Calculated properties

Formula  System  Theory  Remark  Result
hydroxylated m-HfO2(-111) with 2.3 terminal OH, 2.3 bridging OH and 2.3 H2O per nm²  Si atom (in C4H13N2Si; bonded to H and 2 N, and to O of the surface) of the adsorbed product of the step O-H* + SiH(NMe2)3 → O-SiH(NMe2)2* + HNMe2, θ = 0.76 nm⁻²  PBEsol ΔSCF on r²SCAN+rVV10 geometries  its lab check passed, but had no case like this; the product may have lower forms  E_B(Si 2p3/2) (adsorbate-free surface E_vac = 0, calibrated to one experimental line) 105.86 eV
Ag atom inserted into amorphous GeSe  q = +1, cell-to-cell mean  r²SCAN  not checked against measurements; a learned potential made the glass  migration energy barrier to a distance of 10 Å, referenced to the lowest site 0.55 eV